First-principles data

We ran LDA on Ga3NiSr (space group I4mm) and found that its mean density of states in a window of roughly ±0.4 eV centred on EF is 0.497 states/eV per atom. We ran rev-vdW-DF2 on In4Ni2Sc3 (space group P-6) and found that its mean density of states in a window of roughly ±0.4 eV centred on EF is 0.448 states/eV per atom. When Cu7Al6 (space group R-3m) is calculated with r2SCAN, the mean density of states in a window of roughly ±0.4 eV centred on EF is 0.272 states/eV per atom. We ran HSE06 on NiRh2Ti (space group P4/mmm) and found that its mean density of states in a window of roughly ±0.4 eV centred on EF is 0.615 states/eV per atom. We ran optB88-vdW on a neutral Cu-site vacancy (VCu) (site 1 of 3) in Sn3GaCu4Sr2 (space group P-4m2) (supercell of 30 atoms) and found that its mean density of states in a window of roughly ±0.4 eV centred on EF is 0.459 states/eV per atom. When a neutral S antisite on the Sn site (SSn) (site 1 of 2) in PtSn2TiS8 (space group P2/m) (supercell of 24 atoms) is calculated with OFR2, the mean density of states in a window of roughly ±0.4 eV centred on EF is 0.182 states/eV per atom. We ran r2SCAN on Mn2Cu2Ca3Sb4 (space group P-3m1) and found that its mean density of states in a window of roughly ±0.4 eV centred on EF is 0.187 states/eV per atom and its largest local spin magnetic moment μ_spin is 4.334 Bohr magnetons. We ran HSE06 on a Si-on-Sn substitution (SiSn) (next to 1 Ge and 3 Sn) in SnGe2 (space group Cm) (1 of 12 replaced) (remark: doubtful: the average over energy may be far from the value at the Fermi level itself, and can even change the other way) and found that its mean density of states in a window of roughly ±0.4 eV centred on EF is 0.034 states/eV per atom. We ran AM05 on Sc substituting for Hf in Hf2TiNbSi8 (space group C222) (1 in 8) and found that its mean density of states in a window of roughly ±0.4 eV centred on EF is 0.291 states/eV per atom. When Zn substituting for Ni in MnNi2Al4 (space group R-3m) (1 in 8) is calculated with LDA, the mean density of states in a window of roughly ±0.4 eV centred on EF is 0.578 states/eV per atom, the spin polarisation near the Fermi level is -38.54 %, the net spin magnetisation per cell is 4.115 Bohr magnetons and the largest local spin magnetic moment μ_spin is 1.279 Bohr magnetons. When a neutral interstitial H atom (H_i) in Pd6CrMg (space group P4/mmm) (supercell of 32 atoms) is calculated with PBEsol, the mean density of states in a window of roughly ±0.4 eV centred on EF is 0.936 states/eV per atom, the net spin magnetisation per cell is 0.000 Bohr magnetons and the largest local spin magnetic moment μ_spin is 2.788 Bohr magnetons. We ran LDA on W substituting for Mn in Mn2AlB2 MAB phase (space group Cmmm) (1 in 10) and found that its mean density of states in a window of roughly ±0.4 eV centred on EF is 0.651 states/eV per atom, its spin polarisation near the Fermi level is 12.48 %, its net spin magnetisation per cell is 2.706 Bohr magnetons and its largest local spin magnetic moment μ_spin is 0.450 Bohr magnetons. When a Zr-on-Hf substitution (ZrHf) (site 4 of 4) in ordered Hf0.875Ti0.125C (space group C2/m) (1 of 14 replaced) is calculated with HSE06, the mean density of states in a window of roughly ±0.4 eV centred on EF is 0.101 states/eV per atom. When CuZn (space group R-3m) (under +1.5% of biaxial strain in the (111) plane) is calculated with PBEsol, the mean density of states in a window of roughly ±0.4 eV centred on EF is 0.254 states/eV per atom. We ran r2SCAN on a neutral Rh-site vacancy (VRh) (site 4 of 4) in Rh8La3Sr (space group R3m) (supercell of 36 atoms) and found that its mean density of states in a window of roughly ±0.4 eV centred on EF is 0.702 states/eV per atom. We ran WC on a neutral H interstitial in V6IrAl (space group Pm-3) (32-atom cell) and found that its mean density of states in a window of roughly ±0.4 eV centred on EF is 0.978 states/eV per atom. We ran LDA on a Zn-on-Al substitution (ZnAl) (2-fold site) in Al5Rh (space group I4/mcm) (1 of 20 replaced) and found that its mean density of states in a window of roughly ±0.4 eV centred on EF is 0.356 states/eV per atom. We ran TASK on a Pt-on-Ag substitution (PtAg) (site 2 of 8) in In5CuAg8 (space group P3m1) (with 4.17% platinum) (remark: doubtful: the cells may differ in a second way, such as a distortion that only some of them made, so their differences needn't come from the stated change) and found that its mean density of states in a window of roughly ±0.4 eV centred on EF is 0.269 states/eV per atom. When a neutral Ga-on-Na antisite (12-fold site) in Na5GaGe2 (space group P21/m) (32-atom cell) is calculated with PBEsol, the mean density of states in a window of roughly ±0.4 eV centred on EF is 0.185 states/eV per atom. We ran HSE06 on a Rh-on-Ir substitution (RhIr) in IrLa2Ca2 (space group P2/m) (1 of 6 replaced) and found that its mean density of states in a window of roughly ±0.4 eV centred on EF is 0.729 states/eV per atom. We ran HSE06 on a neutral Si self-interstitial (Si_i) in In3NiY3Si2 (space group P31m) (supercell of 27 atoms) and found that its mean density of states in a window of roughly ±0.4 eV centred on EF is 0.373 states/eV per atom. We ran PBEsol on a neutral Cu-on-Ag antisite (site 2 of 3) in Ag6Cu (space group I4/mmm) (35-atom cell) and found that its mean density of states in a window of roughly ±0.4 eV centred on EF is 0.269 states/eV per atom. We ran r2SCAN on Mn2GeS4 (space group I41/amd) and found that its mean density of states in a window of roughly ±0.4 eV centred on EF is 0.523 states/eV per atom, its spin polarisation near the Fermi level is 20.26 % and its largest local spin magnetic moment μ_spin is 3.672 Bohr magnetons. As measured, Mn2GeS4 (orthorhombic, Pnma) has an ordered moment of 4.7 μB (for Mn, 4.2 K). When a Ta-on-Nb substitution (TaNb) (14-fold site) in Nb6CP2 (space group C2/m) (1 of 18 replaced) is calculated with AM05, the mean density of states in a window of roughly ±0.4 eV centred on EF is 0.458 states/eV per atom. We ran PBEsol on a neutral W-site vacancy (VW) (next to 4 Mo and 4 W) in MoW2 (space group Cmmm) (supercell of 24 atoms) and found that its mean density of states in a window of roughly ±0.4 eV centred on EF is 0.602 states/eV per atom. When Zn4Cu3La2Mg (space group P-4m2) is calculated with SCAN+rVV10, the mean density of states in a window of roughly ±0.4 eV centred on EF is 0.677 states/eV per atom. When a neutral As antisite on the Pd site (AsPd) (12-fold site) in Pd5LaCaAs2 (space group P4/mmm) (supercell of 36 atoms) is calculated with MGGAC, the mean density of states in a window of roughly ±0.4 eV centred on EF is 0.358 states/eV per atom. We ran PBEsol on a Mn-on-Rh substitution (MnRh) (4-fold site) in Al4CuRh3La2 (space group P-4m2) (1 of 12 replaced) and found that its mean density of states in a window of roughly ±0.4 eV centred on EF is 0.740 states/eV per atom, its spin polarisation near the Fermi level is -0.50 %, its net spin magnetisation per cell is 2.919 Bohr magnetons and its largest local spin magnetic moment μ_spin is 3.035 Bohr magnetons. We ran LDA on an As-on-Ge substitution (AsGe) (site 1 of 2) in Ni2Ge (space group P-62m) (1 of 9 replaced) and found that its mean density of states in a window of roughly ±0.4 eV centred on EF is 0.391 states/eV per atom. When Sr5CaSn10 (space group Amm2) is calculated with LDA, the mean density of states in a window of roughly ±0.4 eV centred on EF is 0.414 states/eV per atom. We ran OFR2 on L12 Rh3Ti and found that its mean density of states in a window of roughly ±0.4 eV centred on EF is 0.883 states/eV per atom. We ran r2SCAN on Al4AgCuCo2 (space group C222) and found that its mean density of states in a window of roughly ±0.4 eV centred on EF is 0.157 states/eV per atom, its isotropic shear modulus μ (Hill approximation) is 81.46 GPa, its E_VRH is 208.2 GPa, its energy relative to the composition-weighted average of CoCuAl2 and CoAgAl2 in their Cmme forms is 12.05 meV per atom, its Poisson's ratio from the Hill-averaged bulk and shear moduli is 0.278 and its longitudinal sound speed in the polycrystalline material is 6.441 km/s.